1. Hf$_{2}$Fe$_{17}$ intermetallic (space group P6$_{3}$/mmc): r2SCAN ρ$_{calc}$ 8.76 g/cm^3, decomposition energy (negative if stable) 75 meV atom⁻¹, crystal binding energy relative to isolated atoms 4.85 eV per atom, N(E$_{F}$) 0.47 per eV per atom
2. Ta$_{2}$O$_{5}$ (ditantalum pentoxide) (space group I4$_{1}$/amd): r2SCAN ρ$_{calc}$ 7.60 g/cm^3, crystal binding energy relative to isolated atoms 7.39 eV per atom; vs experimental value: Ta2O5 (phase not stated): density 8.2 g/cm³ (printed as specific gravity), cohesive energy 7.16 eV per atom (atomization enthalpy at 298 K, from measured heats, thermochemical cycle)
3. CuTiO$_{2}$(TeO$_{3}$) (space group P-1): r²SCAN+rVV10 ρ$_{calc}$ 4.98 g/cm^3, decomposition energy (negative if stable) 79 meV atom⁻¹, crystal binding energy relative to isolated atoms 5.04 eV per atom
4. Ti2Co12P7 (space group P-6): r2SCAN ρ$_{calc}$ 7.29 g/cm^3, decomposition energy (negative if stable) -5 meV atom⁻¹, crystal binding energy relative to isolated atoms 4.93 eV per atom, N(E$_{F}$) 0.40 per eV per atom
5. LaRuBeZn intermetallic (space group Pmma): r²SCAN+rVV10 ρ$_{calc}$ 7.22 g/cm^3, decomposition energy (negative if stable) 143 meV atom⁻¹, crystal binding energy relative to isolated atoms 4.37 eV per atom, N(E$_{F}$) 0.50 per eV per atom
6. SnMoSe$_{5}$ (tin molybdenum selenide) (space group P1): r²SCAN+rVV10 ρ$_{calc}$ 5.57 g/cm^3, decomposition energy (negative if stable) 37 meV atom⁻¹, crystal binding energy relative to isolated atoms 3.76 eV per atom, N(E$_{F}$) 0.02 per eV per atom
7. Rb$_{2}$HgP (rubidium mercury phosphide) (space group P6$_{3}$/mmc): r²SCAN+rVV10 ρ$_{calc}$ 4.81 g/cm^3, decomposition energy (negative if stable) 42 meV atom⁻¹, crystal binding energy relative to isolated atoms 1.87 eV per atom
8. Mn$_{4}$Ge (manganese germanide) (space group I4/m): r2SCAN ρ$_{calc}$ 6.82 g/cm^3, decomposition energy (negative if stable) -14 meV atom⁻¹, crystal binding energy relative to isolated atoms 3.49 eV per atom, N(E$_{F}$) 0.44 per eV per atom